r²SCAN predicts that a (001)-oriented orthorhombic Ba₃Ga₂N₄ surface [Pnna] (outermost layer 3 Ba, subsurface 2 N, from the bulk band edges) has an E_vac − E_VBM of 2.06 eV.
r²SCAN predicts that a (100)-oriented orthorhombic BCo₂ surface [Pnma] (outermost layer a half-occupied layer of Co, subsurface Co and 2 B) has a WF of 4.27 eV.
HSE06 gives a substitutional F impurity at the Se site in rhombohedral Ga₂MgS₂Se₂ [R3̄m] a charge-state transition level (−/+) referenced to the VBM of 1.59 eV and a charge-state transition level (−/+) under the CBM of 0.79 eV.
r²SCAN with HSE06 band edges gives a Zn-on-Sn antisite defect in wurtz-kesterite Li₂Se₄SnZn (remark: further charges may be stable) an emission bandwidth at 300 K for electron capture by a center of charge -1 of 0.43 eV.
r²SCAN with HSE06 band edges predicts that a substitutional Cl impurity at the O site in rhombohedral Ca₃O₆W [R3̄] (site 18f at 0.03 0.19 0.4) (remark: further charges may be stable) has a charge-state transition level (0/+) referenced to the VBM of 3.66 eV and a charge-state transition level (0/+) under the CBM of 1.21 eV.
r²SCAN gives a (101̄0)-oriented hexagonal AlGaSr surface [P6̄m2] (outermost layer a half-occupied layer of Sr, subsurface Ga and, on the other side, outermost layer a half-occupied layer of Sr, subsurface Al) a mean surface energy γ of 1.14 J/m2 and a tensile surface stress averaged over both faces and all in-plane directions of -0.2 N/m.
r²SCAN+rVV10 with HSE06 band edges predicts that Ni on Cu's site in YCuTe2 [P3m1] (remark: further charges may be stable) has a number of unpaired electrons in the 0 charge state of 1 and a number of unpaired electrons in the -1 charge state of 0.00.
r²SCAN predicts that the (001) surface of Ba3ZnON2 [P4/mmm] (ending in BaO over Ba, from the bulk band edges) (remark: The ionisation energy lies outside the usual range, so it may be wrong) has an E_vac − E_VBM of 1.98 eV.
r²SCAN gives a (100)-oriented tetragonal GdKNaNbO₅ surface [P4/nmm] (outermost layer 2 O, subsurface KNaGdNbO) a surface relaxation Δz of the outer O atoms (relative to the slab center, outward positive) of -0.13 Å.
r²SCAN predicts that a (100)-oriented cubic Cu₃Sb₄Y₃ surface [I4̄3d] (outermost layer a half-occupied layer of Y₂Cu₂, subsurface 2 Sb, from the bulk band edges) has an E_vac − E_VBM of 4.02 eV.
r²SCAN gives a (101)-oriented tetragonal GaMoTaTi surface [P4mm] (outermost layer a half-occupied layer of Mo, subsurface Ta) a WF of 3.89 eV.
r²SCAN+rVV10 gives a (11̄1)-oriented triclinic Au₂F₈Sn surface [P1̄] (outermost layer F, subsurface F and AuF) a surface relaxation Δz of the outer F atoms (relative to the slab center, outward positive) of -0.13 Å.